Calculated properties

Q: What does r2SCAN+rVV10 give for a surface Ir atom (bonded to H and 9 Ir, and to Si of the adsorbate; 0.1 Å above the adsorbate-free surface's top heavy atom; one of 2 alike) beside reacted SiH2(NEt2)2 (split into C8H20N2Si (on Ir) and 2 × H (on Ir)) on bare Ir(111) (coverage 0.63 per nm²) (remark: other products may be lower)?
A: The bond distance R(Ir–H) is 1.82 Å, the min. Ir-Ir bond distance is 2.72 Å, the Ir-Ir bond length (max) is 2.81 Å and the interatomic distance of the Ir-Si bond (substrate to adsorbate) is 2.31 Å.